DFT results

Tm3Ir4Ge13 [Pm-3n] was studied in r2SCAN, where its states at the Fermi level per eV per atom of its element (Tm 5d) equals 0.31, its states at the Fermi level per eV per atom of its element (Ir 5d) equals 0.23, its states at the Fermi level per eV per atom of its element (Ge 4s) equals 0.046 and its states at the Fermi level per eV per atom of its element (Ge 4p) equals 0.28.
Within r2SCAN, Sc6AuP2Se3 [#12] is found to have a states at the Fermi level per eV per atom of its element (Sc 3d) of 0.78, a states at the Fermi level per eV per atom of its element (Au 5d) of 0.056, a states at the Fermi level per eV per atom of its element (P 3p) of 0.061 and a states at the Fermi level per eV per atom of its element (Se 4p) of 0.080.